Q: What does GFN1-xTB (tight binding) give for GaB3N2P2 in Imm2 (+1.6% biaxial strain in the (010) plane)?
A: The lowest optical phonon at the zone centre (negative if imaginary) is -190.3 cm⁻¹.

Q: What does MACE-MPA-0 (machine-learned potential) give for tetragonal Zr2CN in P4/mmm (-1.5% uniaxial strain along [001])?
A: The lowest optical phonon at the zone centre (negative if imaginary) is 179.4 cm⁻¹.

Q: What does EAM (force field) give for hexagonal AgAl in P-6m2 (+2.4% biaxial strain in the (0001) plane) (remark: doubtful: it relaxed to a cell whose proportions differ from the given one's by over 8%)?
A: The lowest optical phonon at the zone centre (negative if imaginary) is 76.14 cm⁻¹.

Q: What does PBEsol give for hexagonal La2O3 in P-3m1 (+3% uniaxial strain along [11-20], other dimensions held)?
A: The lowest optical phonon at the zone centre (negative if imaginary) is 99.70 cm⁻¹.